Calculated properties

[AM05] monoclinic AlGaIn2O6 (Cm) (remark: doubtful: it includes the strain energy of another functional's geometry): ΔH_mix relative to Ga3AlO6 (Cm) and In3AlO6 (Cm) = 16.79 meV/atom